With r2SCAN meta-GGA, we obtain for Sc4NiRh2 in R-3m an avg. Bader vol. (Sc) of 11.8 Å3, an avg. Bader vol. (Ni) of 18.8 Å3 and an avg. Bader vol. (Rh) of 31.1 Å3.
With r²SCAN+rVV10 shifted to the HSE06 gap, we obtain for C₁₆H₁₈Cl₂N₄ in P1̄ a refractive index n for 589 nm light polarised at 34° to the c axis of 1.57, a n (λ = 589 nm, E at 16° to b) of 1.81 and a refractive index at 589 nm in a direction 49° from the a axis of 1.92.
With r²SCAN+rVV10, we obtain for C₁₈H₃₂CuN₂O₁₆ in P1̄ an electron density-of-states effective mass of 13 m_e, a conduction-band effective DOS at 300 K of 1.1e+21 cm⁻³, an energy difference from the first conduction band to the next with the same spin of 0.68 eV, an E_CBM(opposite spin) − E_CBM of 0.68 eV, a hole density-of-states effective mass of 15 m_e and an effective density of states in the valence band at 300 K of 1.4e+21 cm⁻³.
Calculations on RuAsPo in P2₁/c with r2SCAN meta-GGA yield a computed Eg of 0.6 eV.
With r²SCAN+rVV10, we obtain for CsKNaCl3 in P21/m a hole eff. mass (a direction) of 0.90 m_e and a b-axis hole mass mh,b of 11 m_e.
Calculations on LiPdAl₂ in Fm3̄m with r2SCAN meta-GGA yield a wavelength at the reflectance minimum of 600 nm and a reflectance at the dip minimum of 16 %.
Calculations on GdNiB₅O₁₀ in P2₁/c with HSE06 hybrid DFT yield a computed minimum direct energy gap of 5.38 eV.
With r²SCAN+rVV10, we obtain for Cs2Cu2Sb2Se5 in P-1 a single-crystal elastic constant C11 of 43.8 GPa, a single-crystal elastic constant C12 of 12.6 GPa, a single-crystal elastic constant C13 of 14.9 GPa, a single-crystal elastic constant C22 of 30.5 GPa, a single-crystal elastic constant C23 of 14.7 GPa and a single-crystal elastic constant C33 of 53.2 GPa.
Measurements on PbSe (phase not stated) find a band gap of 0.27 eV (bulk). Measurements on PbSe (rocksalt, Fm-3m) find a smallest direct gap of 0.29 eV (300 K, direct). Calculations on PbSe in P6₃/mmc with HSE06 hybrid DFT yield a computed minimum direct energy gap of 0.47 eV and a computed Eg (with SOC) of 0.00 eV.
With r2SCAN meta-GGA, we obtain for Sr₄Pt₂Al₃ in C2/m (remark: metallic, and in good metals electrons carry most of the heat) a ratio of bulk to shear moduli (K/G) of 1.85, a longitudinal speed of sound of 3.48 km s⁻¹, a sound velocity vT (shear mode) of 1.95 km s⁻¹, a vm of 2.17 km s⁻¹, a θ_Debye of 214 K and a κL,min of 0.45 W/(m K).
With r²SCAN+rVV10, we obtain for DyHIBr in R3m an electron effective mass in the ab plane of 1.3 m_e and an electron effective mass along [001] of 0.61 m_e.
With r2SCAN meta-GGA, we obtain for Sr₂DyCu₂GaO₇ in Ima2 a bulk elastic modulus of 127 GPa.
Calculations on Pd₅PbSb in P4/mmm with r2SCAN meta-GGA yield a D(EF) of 0.39 per eV per atom.
With r2SCAN meta-GGA, we obtain for La2IrCu in P21/m an average imaginary part of the interband relative permittivity (800–2500 nm) of 27.
With r²SCAN+rVV10, we obtain for Na₄PmTm₃Te₈ in R3̄m (remark: 4f levels left out) an energy above the convex hull of 4 meV/atom, a ρ of 5.94 g cm⁻³ and a DFT+SOC formation energy of -1.535 eV/atom.
With r²SCAN+rVV10, we obtain for TlCuHgBr₄ in P2₁/m a V/N of 28 Å^3/atom.
With r2SCAN meta-GGA, we obtain for La₂Au₂Si₃ in Cmcm a Si 3p electron count per atom (filled states) of 2.9 and an EF-referenced center of mass of the occupied Si 3p partial DOS of -3.42 eV.
Calculations on Rb₂WCl₂F₄ in C2/m with r²SCAN+U yield a zz component of the Cl electric-field-gradient tensor in its principal axis system of 12.5 ×10²¹ V/m², a ηQ(Cl) of 0.04, a size of the Cl NMR quadrupolar coupling CQ of 24.7 MHz, a highest pure quadrupole resonance frequency of chlorine of 12.3 MHz, a zz component of the F electric-field-gradient tensor in its principal axis system of 7.96 ×10²¹ V/m² and a ηQ(F) of 0.66.
With r2SCAN meta-GGA, we obtain for the 237Np Mössbauer spectrum of NpO2(IO3) in Pna21 an isomeric shift of Np referred to NpAl₂ of -24 mm/s.
With r2SCAN meta-GGA, we obtain for Sr₃Cu₂Fe₂O₅Se₂ in I4/mmm a CBM effective mass of 21.00 m_e.
With r²SCAN+U, we obtain for LaCeBr₆ in P6̄ a La 5d electron count per atom (filled states) of 1.6, a La 4f electron count per atom (filled states) of 0.2, a VBM-referenced center of mass of the occupied La 4f partial DOS of -1.73 eV, a Ce 5d electron count per atom (filled states) of 1.6, a Ce 4f electron count per atom (filled states) of 1.2 and a VBM-referenced center of mass of the occupied Ce 4f partial DOS of -0.15 eV.
With r2SCAN meta-GGA, we obtain for Fe₅RuAl₆ in P2/m a net spin moment of 0.0 μB/atom.
Calculations on ordered Ba₁.₅Ca₀.₅SbO₃ in P3̄m1 with r2SCAN meta-GGA yield a Ba 5d contribution to N(EF) in states per eV per Ba atom of 0.25, a Ca 3d contribution to N(EF) in states per eV per Ca atom of 0.040, a Sb 5s contribution to N(EF) in states per eV per Sb atom of 0.017, a Sb 5p contribution to N(EF) in states per eV per Sb atom of 0.57 and an O 2p contribution to N(EF) in states per eV per O atom of 0.13.
Calculations on BaCoSn₃ in I4mm with r2SCAN meta-GGA yield a single-crystal elastic constant C11 of 95.8 GPa, a single-crystal elastic constant C12 of 28.4 GPa, a single-crystal elastic constant C13 of 36.4 GPa, a single-crystal elastic constant C33 of 107 GPa, a single-crystal elastic constant C44 of 31.7 GPa and a single-crystal elastic constant C66 of 41.8 GPa.
With r²SCAN+U, we obtain for K₂PuHfO₆ in Fm3̄m an average Bader charge of K of 0.84 e, an average Bader charge of Pu of 2.72 e, an average Bader charge of Hf of 2.71 e and an average Bader charge of O of -1.19 e.
With r2SCAN meta-GGA, we obtain for ZnInGa₅ in P4/mmm an avg. Bader vol. (Zn) of 14.9 Å3, an avg. Bader vol. (In) of 25.5 Å3 and an avg. Bader vol. (Ga) of 19.0 Å3.
Calculations on C8H22I6N2Pb in P21/c with r²SCAN shifted to the HSE06 gap+SOC yield a long-wavelength limit of the optical refractive index n∞ of 2.01, a high-frequency relative permittivity of 4.02, a real part of the complex refractive index at 589 nm of 2.19, a Δn (long-wavelength limit) of 0.108, a Δn at 589 nm of 0.096 and a direct absorption edge (α = 1 μm⁻¹) of 2.06 eV.
With r2SCAN meta-GGA, we obtain for NiRh4Ir4 in I4/mmm an electronic density of states N(EF) with SO coupling of 1.18 per eV per atom and an E_coh (SOC) of 5.70 eV/atom.
Calculations on SbN₂Te₂ in C2/m with r²SCAN+rVV10 yield a Re(ε) at 633 nm of 8.5 and an ε2 at 633 nm of 2.8.
With r2SCAN meta-GGA, we obtain for Sc₃Au₂Hg₃ in P6̄2m a ρλ along the worst axis of 17.8 ×10⁻¹⁶ Ω m².
Calculations on HfPdCuAl in F4̄3m with r2SCAN meta-GGA yield a wavelength at the reflectance minimum of 470 nm and a reflectance at the dip minimum of 33 %.
Calculations on Cs2Zn3RhF12 in R-3m with r2SCAN meta-GGA yield a Zn 3d contribution to N(EF) in states per eV per Zn atom of 0.17, a Rh 4d contribution to N(EF) in states per eV per Rh atom of 2.51 and a F 2p contribution to N(EF) in states per eV per F atom of 0.15.